With HSE06 hybrid DFT, we obtain for V6Ta (I4/mmm) a calculated band gap E_g of 0.00 eV.

With HSE06 hybrid DFT, we obtain for Ag2Pt9Cr (P4/mmm) a calculated band gap E_g of 0.00 eV.

Calculations on Y2SbTe (Fd-3m) with OFR2 yield a calculated band gap E_g of 0.00 eV.

Calculations on Lu2Pt2O7 (Fd-3m) with mTASK yield a calculated band gap E_g of 2.25 eV.

Calculations on HgAu2SiS3Se (Cm) with M11 (remark: doubtful) yield a calculated band gap E_g of 5.45 eV.

With DFT (PBEsol), we obtain for B19 AuTi (pressurized to 5 GPa) a calculated band gap E_g of 0.00 eV.

With OFR2, we obtain for In4AgY5 (P4/mmm) a calculated band gap E_g of 0.00 eV.

Calculations on Mg2BaSi2O7 (C2/c) with DD-r²SCANH yield a calculated band gap E_g of 8.61 eV.

With HISS, we obtain for Ti6CuCo5 (Cmmm) (in the unit cell of Co5CuAl6) a calculated band gap E_g of 0.00 eV.

With DFT (PBEsol), we obtain for Au2KP (I-42d) a calculated band gap E_g of 0.62 eV.

When SnS2 (P-3m1) is measured, the band gap is 2.2 eV (n-type). Calculations on tin(IV) sulfide (SnS2) (R-3m) (+2.4% strain along [1-100], no Poisson relaxation) with B1WC yield a calculated band gap E_g of 2.08 eV.

With WC, we obtain for ZrRh4Ga3 (R-3m) (+1% biaxial strain in the (0001) plane) a calculated band gap E_g of 0.00 eV.